Task: estimate the r2SCAN meta-GGA result for amorphous Te-Se-Ge-Sb (26 at.% Se, 24 at.% Ge and 20 at.% Sb, balance Te) (remark: a learned potential made the glass).
Answer: static dielectric constant 26.9

Task: estimate the r2SCAN meta-GGA result for amorphous Si71Al23B6 oxide (remark: a learned potential made the glass).
Answer: static dielectric constant 4.44

Task: estimate the r2SCAN meta-GGA result for amorphous AlSiON (22.6 at.% Al, 19.3 at.% Si, 29.7 at.% O and 28.5 at.% N) (remark: a learned potential made the glass).
Answer: static dielectric constant 7.89

Q: What does r2SCAN meta-GGA give for amorphous ZrON (34 at.% Zr, 62 at.% O and 4 at.% N) (remark: a learned potential made the glass)?
A: The static dielectric constant is 24.6.